Calculated properties

AlSb, +0.75% isotropic strain within the (110) plane | PET-OMAD-S (machine-learned potential) | elastic strain energy 1.045 meV atom⁻¹ | average in-plane stress (σxx + σyy)/2 (tensile > 0) 0.784 GPa
ordered Cd₀.₈Zn₀.₂Se₀.₂Te₀.₈ in R3m, rhombohedral | DFT-LDA (remark: doubtful: it includes the strain energy of another functional's geometry) | formation energy per atom -0.35 eV/atom